Calculated properties

We ran r2SCAN on low-density amorphous InGaZnO4 (5.53 g/cm³) with one O atom replaced by N (O site originally coordinated by Ga (1.85 Å) and two Zn (1.87 and 1.97 Å)) (remark: a learned potential made the glass; not checked against measurements, and a related check on crystals missed; a single hole may be bound too weakly; one site in one model; in a larger cell the conduction band may take its electrons) and found that its effective correlation energy U is 1.18 eV.